Calculated properties

We ran HSE06 ΔSCF on r2SCAN+rVV10 geometries on a surface Hf atom (bonded to 4 O and 2 F, and to C of the adsorbate; 1.1 Å below the adsorbate-free surface's top heavy atom) beside intact adsorbed CO on fluorinated monoclinic HfO2(001), with 7.6 bridging F per nm² (coverage 0.95 per nm²) (remark: its lab check passed, but had no case like this; one of several forms of this termination; the surface is metastable, as it has a lower form; less sure for a transition metal in a compound) and found that its binding energy offset of the hafnium 4f7/2 photoemission peak from the substrate's own peak is 0.16 eV.